First-principles data

Na2Au4Zn3 in Cmcm | DFT (r2SCAN) | volume per atom 18 Å³/atom
CoIn8Ga7Sb16 in I-42m | r2SCAN+rVV10 | compression modulus 50 GPa